Simulation summary

We ran DFT-r2SCAN on a Zn atom (neighbours O at 1.93, 1.94, 2.01 and 2.05 Å; nearest metal Zn at 2.85 Å; 2.39 Å from the defect) at interstitial H (charge +1; as a hydroxyl; nearest metals Zn at 2.4 Å, Zn at 2.4 Å, Zn at 2.5 Å, Zn at 2.6 Å and In at 2.8 Å) in amorphous In-Zn oxide (In:Zn = 1:2) (remark: not checked against measurements; a learned potential made the glass; without the cell's charged background, about 0.2 eV higher per unit of positive charge; with the core hole its sign may differ) and found that its initial-state Zn 1s core-level binding energy shift relative to the Zn average in the defect-free film is 0.35 eV and its initial-state chemical shift of the Zn 1s XPS binding energy from the same atom's defect-free value is 0.47 eV.
We ran DFT-r2SCAN on a Zn atom (neighbours O at 1.88, 1.93 and 1.94 Å; nearest metal Zn at 3.01 Å; 2.13 Å from the defect) at an O vacancy (charge +2; the missing O was bonded to 4 Zn; nearest metals Zn at 1.8 Å, Zn at 1.9 Å, Zn at 2.0 Å, Zn at 2.1 Å and Zn at 3.0 Å) in amorphous In-Zn oxide (In:Zn = 1:3) (remark: not checked against measurements; a learned potential made the glass; without the cell's charged background, about 0.2 eV higher per unit of positive charge; with the core hole its sign may differ) and found that its initial-state Zn 1s core-level binding energy shift relative to the Zn average in the defect-free film is 0.97 eV and its initial-state chemical shift of the Zn 1s XPS binding energy from the same atom's defect-free value is 1.12 eV.
We ran DFT-r2SCAN on a Zn atom (bonded to 4 O; 3.92 Å from the defect) at an O vacancy holding one H (charge -1; as H on metal; the missing O was bonded to 3 In and 1 Zn; nearest metals Zn at 1.7 Å, In at 1.9 Å, In at 2.7 Å, Zn at 3.1 Å and In at 3.2 Å) in amorphous InGaZnO_x (In/Ga/Zn molar ratio 5/1/6) (remark: not checked against measurements; a learned potential made the glass; metals trap two of the electrons, and in HSE06 such forms are almost never as stable as charge +1; without the cell's charged background, about 0.2 eV higher per unit of positive charge; with the core hole its sign may differ) and found that its initial-state Zn 1s core-level binding energy shift relative to the Zn average in the defect-free film is -0.27 eV and its initial-state chemical shift of the Zn 1s XPS binding energy from the same atom's defect-free value is 0.03 eV.
We ran DFT-r2SCAN on a Zn atom (bonded to 4 O; 3.82 Å from the defect) at an O vacancy holding one H (charge -1; as H on metal; the missing O was bonded to 3 Ga; nearest metals Ga at 1.6 Å, Ga at 1.7 Å, Ga at 2.2 Å, Zn at 3.3 Å and Ga at 3.5 Å) in amorphous Ga-Zn oxide (Ga:Zn = 2:1) (remark: not checked against measurements; a learned potential made the glass; metals trap two of the electrons; without the cell's charged background, about 0.2 eV higher per unit of positive charge; with the core hole its sign may differ) and found that its initial-state Zn 1s core-level binding energy shift relative to the Zn average in the defect-free film is -0.59 eV and its initial-state chemical shift of the Zn 1s XPS binding energy from the same atom's defect-free value is -0.16 eV.
When a Zn atom (bonded to 4 O; 3.69 Å from the defect) at interstitial H (charge +1; as a hydroxyl; nearest metals In at 2.6 Å, Ga at 2.6 Å, In at 2.7 Å, In at 3.1 Å and In at 3.2 Å) in amorphous InGaZnO_x (In/Ga/Zn molar ratio 2/1/3) is calculated with DFT-r2SCAN (remark: not checked against measurements; a learned potential made the glass; includes a lasting rearrangement of the glass; without the cell's charged background, about 0.2 eV higher per unit of positive charge; with the core hole its sign may differ), the initial-state Zn 1s core-level binding energy shift relative to the Zn average in the defect-free film is -0.01 eV and the initial-state chemical shift of the Zn 1s XPS binding energy from the same atom's defect-free value is 0.06 eV.
When a Zn atom (bonded to 4 O; 3.44 Å from the defect) at an O vacancy with one H 3.9 Å away (charge -1; as H on metal; the missing O was bonded to 1 Ga and 3 Zn; the metals nearest to the vacant site are Zn at 1.5 Å, Zn at 1.6 Å, Zn at 1.8 Å, Zn at 2.0 Å and Zn at 3.3 Å) in amorphous Ga-Zn oxide (Ga:Zn = 1:2) is calculated with DFT-r2SCAN (remark: not checked against measurements; a learned potential made the glass; metals trap two of the electrons, and in HSE06 such forms are almost never as stable as charge +1; without the cell's charged background, about 0.2 eV higher per unit of positive charge; with the core hole its sign may differ), the initial-state Zn 1s core-level binding energy shift relative to the Zn average in the defect-free film is -0.64 eV and the initial-state chemical shift of the Zn 1s XPS binding energy from the same atom's defect-free value is -0.24 eV.